{"compound": "InGaTeS5", "space_group": "P1", "method": "revTPSS", "remark": "doubtful: it includes the strain energy of another functional's geometry", "energy of formation [eV per atom]": -0.3}